DFT results

Within r2SCAN+rVV10, a neutral O monovacancy (V_O) (site 2 of 3) in Sr₂LaMn₂O₇ (strontium lanthanum manganese oxide) in I4/mmm, tetragonal (48-site supercell, all Δμ = 0 relative to the elemental phases) (remark: doubtful) is found to have a formation energy of 4.97 eV.